First-principles data

amorphous In-Zn oxide (In:Zn = 1:3), Zn atom (bonded to 5 O; to 4 O without the defect; 2.43 Å from the defect) at interstitial H (charge -1; as a hydroxyl; nearest metals Zn at 2.2 Å, Zn at 2.3 Å, Zn at 2.4 Å, Zn at 2.6 Å and In at 2.8 Å) by r²SCAN (remark: such values missed their lab check; a learned potential made the glass; it may ionize in a larger cell; metals trap two of the electrons, and in HSE06 such forms are almost never as stable as charge +1) -> QCC C_Q for Zn-67 14.7 MHz, quadrupolar asymmetry 0.27
second intermediate in the aqueous cleavage of the Ge-O bond of Ge(OH)2F-OGe(OH)3 (a cluster model of GeO2) by F⁻, 3 further explicit waters, etchant at 1 mol/L, associative path; at this point: adduct by ωB97M-V/SMD//B3LYP-D4 -> Wiberg bond index of the Ge–O bond to the leaving group 0.60, IAO charge on the central Ge atom 1.75 e, leaving-oxygen IAO charge -0.97 e
pristine Ru(0001), reaction Ru(EtCp)(dmpd) → C14H19Ru* + H* (by C-H scission; Ru(EtCp)(dmpd) = (2,4-dimethylpentadienyl)(ethylcyclopentadienyl)ruthenium) at a full inhibitor layer of (dimethylamino)trimethylsilane (bound by SiMe3(NMe2) → SiC5H14N* + ½ H2; 1.9 per nm²), 1.57 nm² periodic slab, gas held at 10 Pa by transition-state theory on r²SCAN+rVV10 (remark: not checked against measurements; assumes that the H is carried off; the inhibitors move aside, over an unknown barrier; with estimated vibrations) -> log10 of the net turnover frequency in s⁻¹ at 150 °C, neglecting competing reactions -3.8, log10 of the net turnover frequency in s⁻¹ at 250 °C, neglecting competing reactions -3.3, log10 of the net turnover frequency in s⁻¹ at 350 °C, neglecting competing reactions -2.9
amorphous InGaZnO4, Zn atom (neighbours O at 1.95, 1.99, 2.04 and 2.09 Å; nearest metal Ga at 2.78 Å; 2.13 Å from the defect) at an O vacancy (charge +2; the missing O was bonded to 1 Ga and 3 Zn; nearest metals Zn at 2.1 Å, Zn at 2.6 Å, Zn at 2.7 Å, Ga at 2.9 Å and In at 3.5 Å) by r²SCAN ΔSCF (remark: not checked against measurements; a learned potential made the glass; without the cell's charged background, about 0.2 eV higher per unit of positive charge) -> Zn 2p XPS binding energy shift vs. the mean over Zn atoms in the defect-free film 0.59 eV
wurtzite AlN with Zn on 16.7% of the cation sites and Hf on 16.7% of the cation sites, (0001) film at +3% biaxial strain, one quasi-random Al32Zn8Hf8N48 cell, single domain by r²SCAN+rVV10 (remark: this method missed its lab check) -> effective d33 of a film clamped by its substrate, along the film normal 15.34 pm/V
reaction MoBr4* + H* → MoBr3* + HBr* on Si-terminated tetragonal MoSi2(112) by harmonic transition-state theory on rev-vdW-DF2 (remark: this method missed its lab check on barriers; only an estimate, as no saddle converged; further bonds break past the saddle) -> 200 °C forward rate constant per site at unit coverages, log10(k/s⁻¹) -1.0, 300 °C forward rate constant per site at unit coverages, log10(k/s⁻¹) 1.5, 400 °C forward rate constant per site at unit coverages, log10(k/s⁻¹) 3.2, log10 of the reverse rate coefficient in s⁻¹ per surface site at 300 °C, for unit coverages of the reacting species -1.7
a free-standing (110) film of 4 cation layers cut from tetragonal (P42/nmc) ZrO2, indexed on a 3.6 × 3.6 × 5.2 Å cell, with 2 H2O taken up on each face per 26 Å² cell by r²SCAN+rVV10 (remark: not checked against measurements; sensitive to the arrangement of H; the k-mesh can miss a band edge) -> ionization energy averaged over both surfaces 5.96 eV, E_vac − E_CBM averaged over both faces 1.21 eV, theoretical band-gap energy (counting any surface states) 4.7 eV
the gas-phase dissociative ionization e⁻ + W(vinyl)F5 → WF5 + C2H3⁺ + 2 e⁻ by PBE0-D3(BJ)//ωB97X-D3(BJ) (remark: not checked against measurements) -> thermochemical threshold at 0 K 11.08 eV